formula & case & theory & remark & mean distance from C to 2 C neighbours (for the defect's C) [Å] \\
\hline
cubic diamond (carbon) & C_i–Sn_C complex, Cs geometry, charge q = +1 & HSE06 at r²SCAN's lattice & the defect has a further local mode, which wasn't calculated & 1.324 \\